Computed values

am-InGaZnO<sub>4</sub>, H atom (of a hydroxyl; nearest O at 0.992 and 1.69 Å; its O has Ga at 1.93 Å (which has 3 O), In at 2.62 Å (6 O)) at interstitial H (charge -1; as a hydroxyl; nearest metals Ga at 2.2 Å, Zn at 2.3 Å, Ga at 2.7 Å, Ga at 2.7 Å and In at 3.0 Å) by LAK on r2SCAN geometries (remark: such values missed their lab check, which had only other elements; a learned potential made the glass; metals trap two of the electrons, and in HSE06 such forms are almost never as stable as charge +1) -> electric quadrupole coupling constant C_Q of the ²H nucleus 0.214 MHz, η<sub>Q</sub> 0.07